* Y2Te5 in Cmcm, (010) surface: r2SCAN meta-GGA adsorption energy of H by r2SCAN 1.19 eV
* DyCoSi2 in Cmcm: r2SCAN meta-GGA adsorption energy of H by r2SCAN -0.54 eV
* MgCuAs in Pnma, (410) surface: r2SCAN meta-GGA adsorption energy of H by r2SCAN -0.22 eV, adsorption energy of Cl by r2SCAN -1.41 eV, adsorption energy of H less that of Cl by r2SCAN 1.20 eV
* CHf4N (101) in I41md: r2SCAN meta-GGA adsorption energy of H by r2SCAN -1.56 eV
* Ti3SiO in Cmcm, (130) surface: r2SCAN meta-GGA adsorption energy of H by r2SCAN -1.353 eV
* As6Re4Se3 (01-12) in R3m: r2SCAN meta-GGA adsorption energy of H by r2SCAN -0.32 eV
* Hf6C5O in C2/m: r2SCAN meta-GGA adsorption energy of H by r2SCAN -0.03 eV, adsorption energy of Cl by r2SCAN -1.89 eV, adsorption energy of H less that of Cl by r2SCAN 1.86 eV
* Au2HfPd (001) in Pmmn: r2SCAN meta-GGA adsorption energy of H by r2SCAN -0.18 eV, adsorption energy of N by r2SCAN 0.19 eV, adsorption energy of H less that of N by r2SCAN -0.375 eV
* Ir3O8Sr2 (100) in C2/m: r2SCAN meta-GGA adsorption energy of H by r2SCAN -0.56 eV, adsorption energy of CH3 by r2SCAN 0.81 eV, adsorption energy of H less that of CH3 by r2SCAN -1.37 eV
* B2FeW2 (201) in P4/mbm: r2SCAN meta-GGA adsorption energy of H by r2SCAN -0.88 eV, adsorption energy of N by r2SCAN -1.35 eV, adsorption energy of H less that of N by r2SCAN 0.463 eV
* Cu2NiO3 (100) in Pmmn, slab: large: r2SCAN meta-GGA adsorption energy of H by r2SCAN -0.86 eV
* O2Zr5 (22-1) in C2/c, slab: large: r2SCAN meta-GGA adsorption energy of H by r2SCAN -1.42 eV
* Tc2Ti3Zn (001) in P4/mmm: r2SCAN meta-GGA adsorption energy of H by r2SCAN -0.70 eV
* BaRu6O12 in P4/n, (100) surface: r2SCAN meta-GGA adsorption energy of H by r2SCAN -1.13 eV, adsorption energy of CO by r2SCAN -2.566 eV, adsorption energy of H less that of CO by r2SCAN 1.44 eV
* ZrIrSi in Pnma, (101) surface, slab: large: r2SCAN meta-GGA adsorption energy of H by r2SCAN -0.95 eV
* In2Mg5Sr (010) in Immm: r2SCAN meta-GGA adsorption energy of H by r2SCAN -0.55 eV, adsorption energy of S by r2SCAN -2.42 eV, adsorption energy of H less that of S by r2SCAN 1.87 eV
* FeGeSc (11-21) in P-62m: r2SCAN meta-GGA adsorption energy of H by r2SCAN -1.118 eV, adsorption energy of CO by r2SCAN -2.68 eV, adsorption energy of H less that of CO by r2SCAN 1.56 eV
* CoFe2Pt5 (041) in Pbam: r2SCAN meta-GGA adsorption energy of H by r2SCAN -0.56 eV, adsorption energy of OOH by r2SCAN 3.534 eV, adsorption energy of H less that of OOH by r2SCAN -4.09 eV
* Ni3Np2Si5 (101) in Ibam: r2SCAN meta-GGA adsorption energy of H by r2SCAN -0.26 eV, adsorption energy of S by r2SCAN -1.57 eV, adsorption energy of H less that of S by r2SCAN 1.32 eV
* LaMn2P2 (001) in I4/mmm: r2SCAN meta-GGA adsorption energy of H by r2SCAN -0.98 eV, adsorption energy of O by r2SCAN -2.87 eV, adsorption energy of H less that of O by r2SCAN 1.89 eV
* IrOs2 in Cmcm: r2SCAN meta-GGA adsorption energy of H by r2SCAN -0.57 eV, adsorption energy of S by r2SCAN -2.19 eV, adsorption energy of H less that of S by r2SCAN 1.62 eV
* AuCaRh (011) in Imma: r2SCAN meta-GGA adsorption energy of H by r2SCAN -0.71 eV, adsorption energy of CO by r2SCAN -2.888 eV, adsorption energy of H less that of CO by r2SCAN 2.18 eV
* Co5Mn4Zn (001) in P4/mmm: r2SCAN meta-GGA adsorption energy of H by r2SCAN -0.63 eV, adsorption energy of S by r2SCAN -3.20 eV, adsorption energy of H less that of S by r2SCAN 2.57 eV
* Be3Ti2Zn (10-10) in P63/mmc: r2SCAN meta-GGA adsorption energy of H by r2SCAN -1.13 eV, adsorption energy of OH by r2SCAN -2.389 eV, adsorption energy of H less that of OH by r2SCAN 1.25 eV
* Ga3Pt4Y2 (021) in Cmce: r2SCAN meta-GGA adsorption energy of H by r2SCAN -0.52 eV, adsorption energy of OOH by r2SCAN 2.14 eV, adsorption energy of H less that of OOH by r2SCAN -2.66 eV
* Pt4Rh (121) in I4/m: r2SCAN meta-GGA adsorption energy of H by r2SCAN -0.563 eV, adsorption energy of CO by r2SCAN -2.03 eV, adsorption energy of H less that of CO by r2SCAN 1.47 eV
* Cu2V (001) in P4/nmm, slab: large: r2SCAN meta-GGA adsorption energy of H by r2SCAN -0.03 eV, adsorption energy of CO by r2SCAN -0.90 eV, adsorption energy of H less that of CO by r2SCAN 0.87 eV
* AsAuBi (100) in P213: r2SCAN meta-GGA adsorption energy of H by r2SCAN 0.022 eV, adsorption energy of CO by r2SCAN -0.05 eV, adsorption energy of H less that of CO by r2SCAN 0.07 eV
* Ga3GeZr4 (111) in Pmm2, slab: large: r2SCAN meta-GGA adsorption energy of H by r2SCAN -0.79 eV, adsorption energy of N by r2SCAN -2.02 eV, adsorption energy of H less that of N by r2SCAN 1.23 eV
* Zr6CN2 in P-31m, (0001) surface: r2SCAN meta-GGA adsorption energy of H by r2SCAN -1.44 eV
* Au2Nb3 (001) in I4/mmm: r2SCAN meta-GGA adsorption energy of H by r2SCAN -0.13 eV, adsorption energy of Cl by r2SCAN -1.26 eV, adsorption energy of H less that of Cl by r2SCAN 1.14 eV
* Ti3InN in Pm-3m, (100) surface, slab: large: r2SCAN meta-GGA adsorption energy of H by r2SCAN -0.744 eV